DFT results

a shorted capacitor of wurtzite Al0.67Sc0.33N (0001) between Si-ended CoSi2(111) electrodes (8 cation planes thick, ordered alloy with zigzag chains of the rarer cation, fluorite-type CoSi2 strained to fit the film, abrupt single-domain model, polarized from bottom to top, with one N vacancy in the outermost layer at the bottom interface, one per 83 Å², neutral cell, planes counted from the interface that the polarization points away from) was studied in r²SCAN+rVV10 (remark: not checked against measurements; an electrode reconstructed), where its DOS(EF) of cation plane 1 equals 0.018 per eV per cation, its DOS(EF) of cation plane 2 equals 0.0015 per eV per cation, its DOS(EF) of cation plane 3 equals 0.00019 per eV per cation, its DOS(EF) of cation plane 4 equals 3.8e-05 per eV per cation, its DOS(EF) of cation plane 5 equals 8.3e-05 per eV per cation and its DOS(EF) of cation plane 6 equals 0.00056 per eV per cation.
Within r²SCAN+rVV10, a shorted capacitor of wurtzite Al0.67Sc0.33N (0001) on Ti-ended TiN(111) and under W(110) (8 cation planes thick, ordered alloy with zigzag chains of the rarer cation, rock-salt TiN and bcc W strained to fit the film, abrupt single-domain model, polarized toward the top interface, planes counted from the interface that the polarization points away from) (remark: not checked against measurements; the bottom electrode is strained by up to 5.6%) is found to have a DOS(EF) of cation plane 1 of 0.059 per eV per cation, a DOS(EF) of cation plane 2 of 0.0068 per eV per cation, a DOS(EF) of cation plane 3 of 0.00076 per eV per cation, a DOS(EF) of cation plane 4 of 0.00011 per eV per cation, a DOS(EF) of cation plane 5 of 0.00028 per eV per cation and a DOS(EF) of cation plane 6 of 0.0013 per eV per cation.
Within r²SCAN+rVV10, a short-circuited W(110)/Hf0.5Zr0.5O2(001)/W(110) capacitor with a polar Pca2_1 film (8 cation planes thick, ordered alloy, bcc W strained to fit the film, abrupt single-domain model, polarization counted from cubic fluorite, with Sr in place of all the outermost cations and 1 O removed for each outermost cation at its top interface, polarized away from the top interface, planes counted from the interface that the polarization points away from) (remark: not checked against measurements) is found to have a DOS(EF) of cation plane 1 of 0.047 per eV per cation, a DOS(EF) of cation plane 2 of 0.0022 per eV per cation, a DOS(EF) of cation plane 3 of 0.00015 per eV per cation, a DOS(EF) of cation plane 4 of 1.8e-05 per eV per cation, a DOS(EF) of cation plane 5 of 5.7e-05 per eV per cation and a DOS(EF) of cation plane 6 of 0.00061 per eV per cation.
a short-circuited Mo(110)/ZrO2(001)/Mo(110) capacitor with a polar Pca2_1 film (8 cation planes thick, bcc Mo strained to fit the film, abrupt single-domain model, polarization counted from cubic fluorite, with 1/2 O added and 1/2 H added for each outermost cation at its top interface, polarized toward the top interface, planes counted from the interface that the polarization points away from) was studied in r²SCAN+rVV10 (remark: not checked against measurements), where its DOS(EF) of cation plane 1 equals 0.081 per eV per cation, its DOS(EF) of cation plane 2 equals 0.0049 per eV per cation, its DOS(EF) of cation plane 3 equals 0.00027 per eV per cation, its DOS(EF) of cation plane 4 equals 2.6e-05 per eV per cation, its DOS(EF) of cation plane 5 equals 2.6e-05 per eV per cation and its DOS(EF) of cation plane 6 equals 0.00032 per eV per cation.
Within r²SCAN+rVV10, a shorted FeCAP made of (001)-oriented Pca21 HfO2 and (111)-oriented, nitrogen-terminated HfN electrodes (8 cation planes thick, rock-salt HfN strained to fit the film, abrupt single-domain model, polarization counted from cubic fluorite, planes counted from the interface that the polarization points away from) (remark: not checked against measurements; the electrode is strained by up to 5.8%; an electrode reconstructed) is found to have a DOS(EF) of cation plane 1 of 0.00060 per eV per cation, a DOS(EF) of cation plane 2 of 1.7e-05 per eV per cation, a DOS(EF) of cation plane 3 of 2.1e-06 per eV per cation, a DOS(EF) of cation plane 4 of 4.4e-07 per eV per cation, a DOS(EF) of cation plane 5 of 3.6e-06 per eV per cation and a DOS(EF) of cation plane 6 of 3.8e-05 per eV per cation.
Within r²SCAN+rVV10, a short-circuited W(110)/ZrO2(001)/W(110) capacitor with a polar Pca2_1 film (8 cation planes thick, bcc W strained to fit the film, abrupt single-domain model, polarization counted from cubic fluorite, with 1/2 O removed for each outermost cation at its top interface, polarized away from the top interface, planes counted from the interface that the polarization points away from) (remark: not checked against measurements) is found to have a DOS(EF) of cation plane 1 of 0.18 per eV per cation, a DOS(EF) of cation plane 2 of 0.0080 per eV per cation, a DOS(EF) of cation plane 3 of 0.00057 per eV per cation, a DOS(EF) of cation plane 4 of 6.1e-05 per eV per cation, a DOS(EF) of cation plane 5 of 4.6e-05 per eV per cation and a DOS(EF) of cation plane 6 of 0.00051 per eV per cation.
a short-circuited Mo(110)/Hf0.5Zr0.5O2(001)/Mo(110) capacitor with a polar Pca2_1 film (8 cation planes thick, ordered alloy, bcc Mo strained to fit the film, abrupt single-domain model, polarization counted from cubic fluorite, with Al in place of the metal of the electrode's first plane at its top interface, polarized away from the top interface, planes counted from the interface that the polarization points away from) was studied in r²SCAN+rVV10 (remark: not checked against measurements; an electrode reconstructed), where its DOS(EF) of cation plane 1 equals 0.082 per eV per cation, its DOS(EF) of cation plane 2 equals 0.0044 per eV per cation, its DOS(EF) of cation plane 3 equals 0.00033 per eV per cation, its DOS(EF) of cation plane 4 equals 3.3e-05 per eV per cation, its DOS(EF) of cation plane 5 equals 5.6e-05 per eV per cation and its DOS(EF) of cation plane 6 equals 0.00070 per eV per cation.